The (010) surface of HfTiN [Pmn21] (10.3 Å film) was studied in DFT-PBEsol, where its vacuum work function equals 3.71 eV.